Simulation summary

With RPBE + transition-state theory with r²SCAN vibrations, we obtain for Al on Ni's site paired with one Ni vacancy in Ni2Al3 (P-3m1) (remark: the same calculation in r2SCAN missed its lab check on diffusion in compounds; a lower path may exist) a log10 of the defect diffusivity in the basal plane in cm²/s at 300 °C of -20.0.
With PBEsol + transition-state theory with r²SCAN vibrations, we obtain for Al–vacancy pair on the Sc sublattice in ScAl (Pm-3m) (remark: the same calculation in r2SCAN missed its lab check on diffusion in compounds) a base-10 logarithm of the defect diffusivity in cm²/s at 300 °C of -16.1.
With r²SCAN + transition-state theory with r²SCAN vibrations, we obtain for the v_Ni defect in dinickel silicide (Ni2Si) (Pnma) (remark: this method missed its lab check on diffusion in compounds) a log₁₀ of the defect's own diffusivity parallel to b (cm²/s, not multiplied by defect concentration) at 300 °C of -10.9.
With PBEsol + transition-state theory with r²SCAN vibrations, we obtain for Si–vacancy pair on the Ni sublattice in nickel monosilicide (NiSi) (Pnma) (remark: the same calculation in r2SCAN missed its lab check on diffusion in compounds; a lower path may exist) a log₁₀ of the defect's own diffusivity parallel to b (cm²/s, not multiplied by defect concentration) at 300 °C of -19.5.
With PBEsol + transition-state theory with r²SCAN vibrations, we obtain for Co vacancy in CoSi2 (Fm-3m) (remark: the same calculation in r2SCAN missed its lab check on diffusion in compounds; the vibrations may not be converged with the k-points; an unusually small prefactor, for which the harmonic approximation is untested) a base-10 logarithm of the defect diffusivity in cm²/s at 300 °C of -25.0.
Calculations on atomic Y(ads) on the Y-terminated (010) plane of CrB-type YSi (most stable bulk-truncated termination) with RPBE + transition-state theory with r²SCAN vibrations (remark: the same calculation in r2SCAN missed its lab check on pure metals' adatoms; uses lower magnetic states in which it wasn't relaxed; this ideal face wouldn't be stable in equilibrium) yield a log₁₀(D_⊥ / cm² s⁻¹) of the defect at 300 °C, perpendicular to [001] of -12.5, a base-10 logarithm of the surface mass-transport coefficient δD in cm³ s⁻¹ across [001] at 100 °C, stoichiometric material of -56.8, a base-10 logarithm of the surface mass-transport coefficient δD in cm³ s⁻¹ across [001] at 300 °C, stoichiometric material of -40.1 and a base-10 logarithm of the surface mass-transport coefficient δD in cm³ s⁻¹ across [001] at 400 °C, stoichiometric material of -35.5.
Calculations on the Al adatom on Al/Cu-terminated θ-CuAl2(101) (surface atoms displaced to the lowest-energy structure found in the as-cut cell) with PBEsol + transition-state theory with r²SCAN vibrations (remark: the same calculation in r2SCAN missed its lab check on pure metals' adatoms; this form of the face wouldn't be stable in equilibrium; the path runs obliquely to this direction) yield a log₁₀(D_⊥ / cm² s⁻¹) of the defect at 300 °C, perpendicular to [-1-11] of -6.1, a base-10 logarithm of the surface mass-transport coefficient δD in cm³ s⁻¹ across [-1-11] at 100 °C, stoichiometric material of -24.5, a base-10 logarithm of the surface mass-transport coefficient δD in cm³ s⁻¹ across [-1-11] at 300 °C, stoichiometric material of -18.9 and a base-10 logarithm of the surface mass-transport coefficient δD in cm³ s⁻¹ across [-1-11] at 400 °C, stoichiometric material of -17.3.
With RPBE + transition-state theory with r²SCAN vibrations, we obtain for the Os vacancy on Os/Si-terminated CsCl-type OsSi(110) (ideal cut) (remark: the same calculation in r2SCAN missed its lab check on pure metals' adatoms; this ideal face wouldn't be stable in equilibrium) a log10[D_d (cm²/s)] along [001] at T = 300 °C of -20.2.
With PBEsol + transition-state theory with r²SCAN vibrations, we obtain for a single Rh adatom on the Si-terminated (110) surface of B20-RhSi (most stable bulk-truncated termination) (remark: the same calculation in r2SCAN missed its lab check on pure metals' adatoms; a lower path may exist) a log₁₀(D_⊥ / cm² s⁻¹) of the defect at 300 °C, perpendicular to [001] of -15.3, a base-10 logarithm of the surface mass-transport coefficient δD in cm³ s⁻¹ across [001] at 100 °C, stoichiometric material of -48.0, a base-10 logarithm of the surface mass-transport coefficient δD in cm³ s⁻¹ across [001] at 300 °C, stoichiometric material of -35.0 and a base-10 logarithm of the surface mass-transport coefficient δD in cm³ s⁻¹ across [001] at 400 °C, stoichiometric material of -31.4.
With PBEsol + transition-state theory with r²SCAN vibrations, we obtain for the Zr adatom on Al-terminated D023 Al3Zr(001) (most stable bulk-truncated termination) (remark: the same calculation in r2SCAN missed its lab check on pure metals' adatoms; its lowest form is Zr on Al's site plus Al adatom; this ideal face wouldn't be stable in equilibrium) a log10 of the single-defect diffusivity in cm² s⁻¹ at 300 °C of -20.8, a base-10 logarithm of the surface mass-transport coefficient δD in cm³ s⁻¹ at 100 °C, stoichiometric material of -54.0, a base-10 logarithm of the surface mass-transport coefficient δD in cm³ s⁻¹ at 300 °C, stoichiometric material of -38.6 and a base-10 logarithm of the surface mass-transport coefficient δD in cm³ s⁻¹ at 400 °C, stoichiometric material of -34.4.
With PBEsol + transition-state theory with r²SCAN vibrations, we obtain for a single ruthenium adatom on the ruthenium/silicon-terminated (110) face of CsCl-structured RuSi (bulk-truncated surface) (remark: the same calculation in r2SCAN missed its lab check on pure metals' adatoms; its lowest form is Ru on Si's site plus Si adatom; uses lower magnetic states in which it wasn't relaxed) a log₁₀(D_⊥ / cm² s⁻¹) of the defect at 300 °C, perpendicular to [001] of -16.0, a base-10 logarithm of the surface mass-transport coefficient δD in cm³ s⁻¹ across [001] at 100 °C, stoichiometric material of -69.7, a base-10 logarithm of the surface mass-transport coefficient δD in cm³ s⁻¹ across [001] at 300 °C, stoichiometric material of -48.5 and a base-10 logarithm of the surface mass-transport coefficient δD in cm³ s⁻¹ across [001] at 400 °C, stoichiometric material of -42.6.
With RPBE + transition-state theory with r²SCAN vibrations, we obtain for the v_Al defect in Pd2Al3 (P-3m1) (remark: the same calculation in r2SCAN missed its lab check on diffusion in compounds) a log10 of the defect diffusivity in the basal plane in cm²/s at 300 °C of -9.7.
Calculations on the Ni adatom on Ni/Si-terminated fluorite NiSi2(331) (most stable bulk-truncated termination) with RPBE + transition-state theory with r²SCAN vibrations (remark: the same calculation in r2SCAN missed its lab check on pure metals' adatoms; a lower path may exist; this ideal face wouldn't be stable in equilibrium) yield a log10[D_d (cm²/s)] along [-110] at T = 300 °C of -13.9.
With r²SCAN + transition-state theory with r²SCAN vibrations, we obtain for the v_Al defect in Al3Ir (P63/mmc) (remark: this method missed its lab check on diffusion in compounds; the crystal distorts easily, so it may depend on the cell) a lg D of the migrating defect in the [001] direction (c axis), D in cm² s⁻¹, 300 °C of -9.7.
With r²SCAN + transition-state theory with r²SCAN vibrations, we obtain for Ir–vacancy pair on the Al sublattice in IrAl (Pm-3m) (remark: this method missed its lab check on diffusion in compounds; an unusually small prefactor, for which the harmonic approximation is untested) a base-10 logarithm of the defect diffusivity in cm²/s at 300 °C of -18.9.
With RPBE + transition-state theory with r²SCAN vibrations, we obtain for the Si adatom on Nb/Si-terminated C40 NbSi2(11-20) (ideal cut, lowest-energy termination) (remark: the same calculation in r2SCAN missed its lab check on pure metals' adatoms; this ideal face wouldn't be stable in equilibrium) a log₁₀(D_⊥ / cm² s⁻¹) of the defect at 300 °C, perpendicular to [001] of -10.6.
Calculations on Ni on Al's site paired with one Al vacancy in Al3Ni (Pnma) with PBEsol + transition-state theory with r²SCAN vibrations (remark: the same calculation in r2SCAN missed its lab check on diffusion in compounds; its lowest form is Ni vacancy plus 2 × Ni on Al's site; a lower path may exist) yield a lg D of the migrating defect in the [001] direction (c axis), D in cm² s⁻¹, 300 °C of -13.1.
Calculations on Ta vacancy in Ta2Si (I4/mcm) with RPBE + transition-state theory with r²SCAN vibrations (remark: the same calculation in r2SCAN missed its lab check on diffusion in compounds) yield a log10 of the defect diffusivity in the basal plane in cm²/s at 300 °C of -26.7.
With RPBE + transition-state theory with r²SCAN vibrations, we obtain for the v_Ti defect in titanium disilicide (TiSi2) (Cmcm) (remark: the same calculation in r2SCAN missed its lab check on diffusion in compounds; a lower path may exist) a log₁₀ of the defect's own diffusivity parallel to b (cm²/s, not multiplied by defect concentration) at 300 °C of -50.5.
Calculations on a single aluminum adatom on the aluminum/ruthenium-terminated (110) face of Os2Al3-structured Ru2Al3 (bulk-truncated surface) with RPBE + transition-state theory with r²SCAN vibrations (remark: the same calculation in r2SCAN missed its lab check on pure metals' adatoms; a lower path may exist; this ideal face wouldn't be stable in equilibrium; uses lower magnetic states in which it wasn't relaxed) yield a log₁₀(D_⊥ / cm² s⁻¹) of the defect at 300 °C, perpendicular to [-110] of -20.1.
With RPBE + transition-state theory with r²SCAN vibrations, we obtain for Si–vacancy pair on the Lu sublattice in lutetium monosilicide (LuSi) (Cmcm) (remark: the same calculation in r2SCAN missed its lab check on diffusion in compounds; its lowest form is 2 × Lu vacancy plus Si interstitial; a lower path may exist) a log₁₀ of the defect's own diffusivity parallel to a (cm²/s, not multiplied by defect concentration) at 300 °C of -15.7.
Calculations on Al–vacancy pair on the Au sublattice in AuAl (P21/m) (lattice parameter β = 92 deg) with RPBE + transition-state theory with r²SCAN vibrations (remark: the same calculation in r2SCAN missed its lab check on diffusion in compounds; a lower path may exist) yield a log₁₀ of the defect's own diffusivity parallel to b (cm²/s, not multiplied by defect concentration) at 300 °C of -9.0.
With r²SCAN + transition-state theory with r²SCAN vibrations, we obtain for the v_Zr defect in zirconium monosilicide (ZrSi) (Cmcm) (remark: this method missed its lab check on diffusion in compounds; a lower path may exist) a lg D of the migrating defect in the [001] direction (c axis), D in cm² s⁻¹, 300 °C of -30.4.
Calculations on the v_Mo defect in trimolybdenum silicide (Mo3Si) (Pm-3n) with RPBE + transition-state theory with r²SCAN vibrations (remark: the same calculation in r2SCAN missed its lab check on diffusion in compounds) yield a base-10 logarithm of the defect diffusivity in cm²/s at 300 °C of -13.7.
Calculations on the copper vacancy on the (100)-oriented surface of C2/m-structured CuAl with both Al and Cu in the terminating layer (ideally cut slab, termination of lowest surface energy, bulk cell with β = 125°) with PBEsol + transition-state theory with r²SCAN vibrations (remark: the same calculation in r2SCAN missed its lab check on pure metals' adatoms; a lower path may exist; this ideal face wouldn't be stable in equilibrium) yield a log₁₀(D_⊥ / cm² s⁻¹) of the defect at 300 °C, perpendicular to [0-10] of -16.1.
With RPBE + transition-state theory with r²SCAN vibrations, we obtain for the v_Hf defect in hafnium disilicide (HfSi2) (Cmcm) (remark: the same calculation in r2SCAN missed its lab check on diffusion in compounds; a lower path may exist) a log₁₀ of the defect's own diffusivity parallel to b (cm²/s, not multiplied by defect concentration) at 300 °C of -49.2.
Calculations on the Si_i defect in pentatungsten trisilicide (W5Si3) (I4/mcm) with PBEsol + transition-state theory with r²SCAN vibrations (remark: the same calculation in r2SCAN missed its lab check on diffusion in compounds; the barrier is too low for transition-state theory) yield a lg D of the migrating defect in the [001] direction (c axis), D in cm² s⁻¹, 300 °C of -3.6.
With r²SCAN + transition-state theory with r²SCAN vibrations, we obtain for Si–vacancy pair on the Sc sublattice in scandium monosilicide (ScSi) (Cmcm) (remark: this method missed its lab check on diffusion in compounds; its lowest form is 2 × Sc vacancy plus Si interstitial; a lower path may exist) a log₁₀ of the defect's own diffusivity parallel to a (cm²/s, not multiplied by defect concentration) at 300 °C of -17.9.
Calculations on the rhodium vacancy defect at the (111)-oriented surface of CsCl-type RhAl terminated by aluminum atoms (most stable bulk-truncated termination) with PBEsol + transition-state theory with r²SCAN vibrations (remark: the same calculation in r2SCAN missed its lab check on pure metals' adatoms; this ideal face wouldn't be stable in equilibrium) yield a log10 of the single-defect diffusivity in cm² s⁻¹ at 300 °C of -24.3, a base-10 logarithm of the surface mass-transport coefficient δD in cm³ s⁻¹ at 100 °C, stoichiometric material of -54.4, a base-10 logarithm of the surface mass-transport coefficient δD in cm³ s⁻¹ at 300 °C, stoichiometric material of -39.5 and a base-10 logarithm of the surface mass-transport coefficient δD in cm³ s⁻¹ at 400 °C, stoichiometric material of -35.3.
With RPBE + transition-state theory with r²SCAN vibrations, we obtain for Si vacancy in Ni3Si (Pm-3m) (remark: the same calculation in r2SCAN missed its lab check on diffusion in compounds; uses lower magnetic states in which it wasn't relaxed) a base-10 logarithm of the defect diffusivity in cm²/s at 300 °C of -16.9.
With RPBE + transition-state theory with r²SCAN vibrations, we obtain for the silicon monovacancy on the mixed hafnium–silicon termination of FeB-type HfSi(001) (most stable bulk-truncated termination) (remark: the same calculation in r2SCAN missed its lab check on pure metals' adatoms; this ideal face wouldn't be stable in equilibrium) a log10[D_d (cm²/s)] along [010] at T = 300 °C of -19.4, a base-10 logarithm of the surface mass-transport coefficient δD in cm³ s⁻¹ in the [010] direction at 100 °C, stoichiometric material of -57.1, a base-10 logarithm of the surface mass-transport coefficient δD in cm³ s⁻¹ in the [010] direction at 300 °C, stoichiometric material of -40.2 and a base-10 logarithm of the surface mass-transport coefficient δD in cm³ s⁻¹ in the [010] direction at 400 °C, stoichiometric material of -35.5.
With PBEsol + transition-state theory with r²SCAN vibrations, we obtain for atomic Al(ads) on the Al-terminated (111) plane of CsCl-type OsAl (most stable bulk-truncated termination) (remark: the same calculation in r2SCAN missed its lab check on pure metals' adatoms; this ideal face wouldn't be stable in equilibrium) a log10 of the single-defect diffusivity in cm² s⁻¹ at 300 °C of -10.2.